First-principles data

With DFT-HSE06, we obtain for a Li(Zn) center in InGaZnO4 (P2/m) (Ga and Zn ordered in rows, charge +1, spin 1, about C1 symmetry, nucleus: In with 6 O at 2.15 to 2.26 Å, 3.09 Å from the atom with the most spin) (remark: the isotropic part lacks core polarization) a ¹¹⁵In isotropic hyperfine constant of -19.1 MHz and an anisotropic ¹¹⁵In hyperfine interaction constant b (A∥ = a + 2b) of -0.39 MHz.

With PBEsol on HSE06 geometries, we obtain for a vacancy of O in bixbyite In2O3 (Ia-3) (charge +1, spin 1/2, about C1 symmetry, nucleus: In with 5 O at 2.10 to 2.18 Å, 4.12 Å from the atom with the most spin) (remark: probably depends on the cell's size; the isotropic part lacks core polarization) a ¹¹⁵In isotropic hyperfine constant of 320 MHz and an anisotropic ¹¹⁵In hyperfine interaction constant b (A∥ = a + 2b) of 4.39 MHz.